Simulation summary

At the PBEsol level, a neutral Ba vacancy in Ba2YHfO6 in Fm-3m (40-atom cell) shows an average DOS within approximately ±0.4 eV of the Fermi level of 0.914 states/eV per atom.
According to r2SCAN, the point defect Zn(Al) (12-fold site) in ScMn₄Al₈ in C2/m (sublattice concentration 1/16) has an average DOS within approximately ±0.4 eV of the Fermi level of 0.604 states/eV per atom.
At the r2SCAN level, a neutral Ca-on-Al antisite in CaPt2AlGe in P4/nmm (30-atom cell) shows an average DOS within approximately ±0.4 eV of the Fermi level of 0.489 states/eV per atom.
According to HISS, HfZrSnN in P-6m2 has an average DOS within approximately ±0.4 eV of the Fermi level of 0.360 states/eV per atom.
According to HSE06, the point defect Al(As)⁰ (site 1 of 2) in In₂Al₂NAs₃ in Amm2 (32-atom host supercell) has an average DOS within approximately ±0.4 eV of the Fermi level of 0.123 states/eV per atom.
At the LDA level, the point defect V(Nb)⁰ in NbMoSe₂Te₂ in P-6m2 (24-atom host supercell) shows an average DOS within approximately ±0.4 eV of the Fermi level of 0.532 states/eV per atom.
According to BEEF-vdW, Sr₂PdAg in P2₁/m has an average DOS within approximately ±0.4 eV of the Fermi level of 0.484 states/eV per atom.
At the r2SCAN level, the point defect Lu(Sc) in Sc₂HfRh₉ in P4/mmm (sublattice concentration 1/8) shows an average DOS within approximately ±0.4 eV of the Fermi level of 0.856 states/eV per atom.
At the r2SCAN+SOC level, the point defect Zr(Nb) (site 1 of 2) in Hf₄Nb₂TiC₇ in Imm2 (sublattice concentration 1/4) shows an average DOS within approximately ±0.4 eV of the Fermi level of 0.207 states/eV per atom.
According to HSE12s, the point defect V(Au)⁰ (site 5 of 7) in Au₁₃Cu₃ in Amm2 (32-atom host supercell) has an average DOS within approximately ±0.4 eV of the Fermi level of 0.210 states/eV per atom.
At the HSE06 level, Zr substituting for Y (site 1 of 2) in Y3C in Immm (1 in 27) shows an average DOS within approximately ±0.4 eV of the Fermi level of 0.790 states/eV per atom.
At the r2SCAN level, Hf2ZrTaS8 in P2/m shows an average DOS within approximately ±0.4 eV of the Fermi level of 0.271 states/eV per atom.
According to HSE06, the point defect Pd(Ru) in rutile RuO₂ (sublattice concentration 1/8) has an average DOS within approximately ±0.4 eV of the Fermi level of 0.215 states/eV per atom.
According to r2SCAN-L, the point defect V(Pd)⁰ in BaSr₃Pd in Pm-3m (35-atom host supercell) has an average DOS within approximately ±0.4 eV of the Fermi level of 0.909 states/eV per atom.
According to PBEsol, the point defect Hf(Pd) (next to 9 Pd and 5 Ti) in Ti₃Pd₅ in P4/mmm (sublattice concentration 1/20) has an average DOS within approximately ±0.4 eV of the Fermi level of 0.917 states/eV per atom.
At the vdW-DF-cx level, MgRu₆As₄ in P-6m2 shows an average DOS within approximately ±0.4 eV of the Fermi level of 0.673 states/eV per atom.
At the rev-vdW-DF2 level, the point defect V(Pt)⁰ (next to 4 Al, 4 Mn and 4 Ti) in Ti₂MnPt₂PdAl₂ in P-4m2 (32-atom host supercell) shows an average DOS within approximately ±0.4 eV of the Fermi level of 0.553 states/eV per atom.
According to HSE06, the point defect In(Pd)⁰ in Sc₄Pd₂CuIn in R-3m (32-atom host supercell) has an average DOS within approximately ±0.4 eV of the Fermi level of 0.495 states/eV per atom.
At the WC level, the point defect Oᵢ⁰ in ordered ScHf₀.₅Zr₂Ti₀.₅ in P4/mmm (32-atom host supercell) shows an average DOS within approximately ±0.4 eV of the Fermi level of 1.388 states/eV per atom.
According to HSE06, a neutral Ta vacancy in ScTaAl4 in F-43m (24-atom cell) (remark: doubtful) has an average DOS within approximately ±0.4 eV of the Fermi level of 0.178 states/eV per atom.
At the r2SCAN level, the point defect O(C) in tetragonal YC₂ (sublattice concentration 1/16) shows an average DOS within approximately ±0.4 eV of the Fermi level of 0.250 states/eV per atom.
According to PBEsol, La4InCl5 in C2/m has an average DOS within approximately ±0.4 eV of the Fermi level of 0.546 states/eV per atom.
According to LAK, RuPdSi₄ in R-3m has an average DOS within approximately ±0.4 eV of the Fermi level of 0.352 states/eV per atom.
At the PBEsol level, the point defect Ta(Cu) in Ti₄Cu₂O in Fd-3m (sublattice concentration 1/8) shows an average DOS within approximately ±0.4 eV of the Fermi level of 0.892 states/eV per atom, a net spin magnetisation per cell of 0.000 μB and a maximum spin magnetic moment on a single atom of 0.000 μB.